Computed values

Within RPBE//r²SCAN+rVV10, the reaction C6H9* + H2 → BuCCH + H* at a full inhibitor layer of 1-hexyne (bound by BuCCH → C6H9* + ½ H2; 6.3 per nm²) on bare Ru(0001) (1.57 nm² cell) (remark: r2SCAN+rVV10 missed its lab check on layers' densities and losses; a higher saddle may lie on the way; a lower path may exist) is found to have a transition-state energy relative to the adsorbed state of 1.70 eV and a transition-state energy relative to the separated reactants of 1.74 eV.

The reaction SiMe2(C2H4CF3)(NMe2) → SiMe2(C2H4CF3)* + NMe2* (SiMe2(C2H4CF3)(NMe2) = (dimethylamino)dimethyl(3,3,3-trifluoropropyl)silane) on amorphous HfO2 with 6.7 OH/nm² (surface cell area 1.19 nm²) was studied in r²SCAN+rVV10 (remark: this method missed its lab check on barriers; one patch of a glass that a learned potential made; other bonds change too; the saddle covers only part of the step), where its transition-state energy relative to the adsorbed state equals 0.87 eV and its transition-state energy relative to the separated reactants equals -0.49 eV.

The reaction Si-H* + MoCl5 → Si-Cl* + MoHCl4 on (0001) face of beta-Si3N4 carrying 6.0 silicon-hydrogen bonds and 6.0 NH groups per square nanometre (surface cell area 1.50 nm²) was studied in HSE06-D3(BJ)//r²SCAN+rVV10 (remark: r2SCAN+rVV10 missed its lab check on barriers; includes a rearrangement of the surface; the adsorbed molecule has a nearly broken bond), where its transition-state energy relative to the adsorbed state equals 1.75 eV.

Within r²SCAN+rVV10, the reaction Ru(EtCp)* + H2 → RuH* + EtCpH on Si(100)-(2×1), with one H on each dimer atom, carrying the product of Si-H* + Ru(EtCp)(dmpd) → Si-Ru(EtCp)* + Hdmpd (surface cell area 1.18 nm²) (remark: not checked against measurements; the reference surface relaxed to a lower form; the saddle may be that of another motion) is found to have a transition-state energy relative to the adsorbed state of 0.41 eV, a transition-state energy relative to the separated reactants of 0.16 eV and a largest barrier from a minimum on the path itself of 0.99 eV.

Within rev-vdW-DF2//r²SCAN+rVV10, the reaction Ru(PhEt)(Et-chd) → C16H21Ru* + H* (by C-H scission; Ru(PhEt)(Et-chd) = (1-ethyl-1,4-cyclohexadiene)(ethylbenzene)ruthenium) on TiN(111), with a full layer of O in the places of the next N, and H on one O in three (0.93 nm² cell) (remark: r2SCAN+rVV10 missed its lab check on barriers; crowded by its periodic images) is found to have a transition-state energy relative to the adsorbed state of 2.99 eV and a transition-state energy relative to the separated reactants of 1.78 eV.

The reaction Ru(acac)2(CO)2 → Ru(acac)(CO)2* + acac* (Ru(acac)2(CO)2 = bis(acetylacetonato)dicarbonylruthenium) on bare Co(0001) slab (surface cell area 1.47 nm²) was studied in rev-vdW-DF2//r²SCAN+rVV10 (remark: r2SCAN+rVV10 missed its lab check on barriers; a higher saddle may lie on the way; crowded by its periodic images; the adsorbed molecule has a nearly broken bond), where its transition-state energy relative to the adsorbed state equals 0.83 eV.

The reaction acetone → acetone* (bound by its C and its O, with one of the surface's OH pulled off it and onto the C in the product's settled form) on amorphous Al2O3 with 7.2 OH/nm² (surface cell area 1.11 nm²) was studied in r²SCAN+rVV10 (remark: this method missed its lab check on barriers; a lower path may exist; includes a surface proton's move; one patch of a glass that a learned potential made; the slab has a lower form), where its transition-state energy relative to the adsorbed state equals 1.08 eV.

The reaction C4H9S* + H2O → BuSH + OH* at a full inhibitor layer of butanethiol (bound by BuSH → C4H9S* + ½ H2; 5.4 per nm²) on bare Pt(111) slab (surface cell area 1.67 nm²) was studied in optB88-vdW//r²SCAN+rVV10 (remark: r2SCAN+rVV10 missed its lab check on layers' densities and losses; the reference surface relaxed to a lower form), where its transition-state energy relative to the adsorbed state equals 1.81 eV, its transition-state energy relative to the separated reactants equals 1.59 eV, its reaction energy before product desorption, relative to the separated reactants equals 1.56 eV, its reaction energy to the fully separated products, referenced to the separated reactants equals 1.98 eV and its desorption energy of the gaseous by-product equals 0.42 eV.